Calculations on NaCl3 in Pnma with r2SCAN yield a shortest Cl–Cl distance of 2.14 angstrom and a distance between the nearest sodium and chlorine atoms of 2.80 angstrom. With r2SCAN+rVV10, we obtain for C$_{15}$H$_{13}$NO$_4$ in #2 a distance between the nearest hydrogen and oxygen atoms of 0.97 angstrom, a distance between the nearest hydrogen and nitrogen atoms of 1.02 angstrom, a distance between the nearest carbon and hydrogen atoms of 1.08 angstrom, a distance between the nearest carbon and oxygen atoms of 1.25 angstrom, a distance between the nearest carbon and nitrogen atoms of 1.36 angstrom and a shortest C–C distance of 1.37 angstrom. Calculations on Y4SbP2 in Cmcm with r2SCAN+rVV10 yield a distance between the nearest yttrium and phosphorus atoms of 2.71 angstrom and a distance between the nearest yttrium and antimony atoms of 3.04 angstrom. With r2SCAN, we obtain for Na8VP4 in Fd-3m a distance between the nearest vanadium and phosphorus atoms of 2.36 angstrom, a distance between the nearest sodium and vanadium atoms of 2.88 angstrom and a distance between the nearest sodium and phosphorus atoms of 2.95 angstrom. Calculations on Zn$_2$CuF$_8$ in #2 with r2SCAN+rVV10 yield a distance between the nearest copper and fluorine atoms of 1.75 angstrom and a distance between the nearest zinc and fluorine atoms of 1.95 angstrom. With r2SCAN, we obtain for RhLuF$_6$ in #225 a distance between the nearest rhodium and fluorine atoms of 1.97 angstrom and a distance between the nearest lutetium and fluorine atoms of 2.12 angstrom. With r2SCAN, we obtain for ScRh3As2 in C2/m a distance between the nearest rhodium and arsenic atoms of 2.33 angstrom, a distance between the nearest scandium and arsenic atoms of 2.90 angstrom and a distance between the nearest scandium and rhodium atoms of 2.91 angstrom. With r2SCAN, we obtain for PtEuSr$_2$O$_6$ in #14 a distance between the nearest platinum and oxygen atoms of 1.98 angstrom, a distance between the nearest europium and oxygen atoms of 2.25 angstrom and a distance between the nearest strontium and oxygen atoms of 2.52 angstrom.